Simulation summary

* N at the Σ5 (310)[001] symmetric tilt grain boundary in bcc Mo, 1.27 solute atoms per nm²: RPBE (remark: the same calculation in r2SCAN missed its lab check) E_seg at the most stable site (reference: most stable site in bulk Mo, negative = bound) -1.70 eV